Computed values

H_i point defect near the interface of a-HfO₂ on a-Al₂O₃, 0.3 Å into the amorphous Al2O3 from interface 2, bonded to 1 O at charge +1, bonded to 2 Hf at charge -1 by TASK (remark: one site in one model; a metastable level in HSE06; its depth differs with its charge; the same calculation in HSE06 missed its lab check) -> transition level above valence band of amorphous HfO2 (+1/0) 4.77 eV
O_i point defect near the interface of a-HfO₂ on a-SiO₂, 0.7 Å into the amorphous SiO2 from interface 2, bonded to 1 Hf + 1 Si at charge 0, bonded to 2 Hf + 1 Si at charge -2 by HSE (remark: one site in one model; the defect moves or rebonds away from this site; its depth differs with its charge; this method missed its lab check) -> transition level above valence band of amorphous HfO2 (0/-2) 1.89 eV, transition level below conduction band of amorphous HfO2 (0/-2) 3.66 eV, transition level above valence band of amorphous SiO2 (0/-2) 2.36 eV, transition level below conduction band of amorphous SiO2 (0/-2) 5.11 eV